Calculated properties

Crystal; Space group; Method; Result
Pb2In4Cd2Mn; Cmmm; r2SCAN meta-GGA; magnetic moment 0.00 μB/atom
WNb3; Immm; Eliashberg theory (on r2SCAN's linear response, with PBEsol's spin-orbit correction); "Sommerfeld coefficient γ in r2SCAN, with any correction for spin-orbit coupling 17.22 mJ/(mol K²); superconducting temperature by anisotropic Eliashberg theory in r2SCAN, with any correction for spin-orbit coupling 5.5 K; electron-phonon coupling λ 0.75; superconducting temperature by isotropic Eliashberg theory 5.1 K; spread of the superconducting gap over the Fermi surface in r2SCAN, with any correction for spin-orbit coupling 40 %; London penetration depth without defects in r2SCAN, with any correction for spin-orbit coupling 38 nm"
Al2Ni2GeSi; Pnma; r2SCAN meta-GGA; "density 5.33 g/cm³; energy above competing phases 37 meV/atom; cohesive energy 4.63 eV/atom; states at Fermi level 0.28 per eV per atom"
HfWTe; P4/nmm; r2SCAN+rVV10; formation energy -0.33 eV/atom